Calculated properties

ωB97M-V//r²SCAN+rVV10 predicts that the ligand transfer F* + SiF2Cl2 → Cl* + SiF3Cl, which hands Cl to a top Hf atom (originally bonded to 5 F and 3 O) on m-HfO2(-111) fluorinated to 18.3 F per nm² (simulation cell with a 1.31 nm² cross-section parallel to the surface) (remark: not checked against measurements; other bonds change too; the product has a lower form; the starting site has a lower form; the surface is metastable, as it has a lower form) has a reaction energy from the separated reactants to the separated products of 0.68 eV and a reaction energy of the product desorption step of 0.86 eV.